Computed values

Compound & Space group & Method & Al EFG V$_{zz}$ [10²¹ V/m²] & EFG asymmetry parameter η at Al & NQCC of ²⁷Al [MHz] \\
\hline
rhombohedral Al$_{2}$Ba$_{3}$Si$_{3}$ & R32 & r2SCAN & 3.21 & 0.00 & 11.37 \\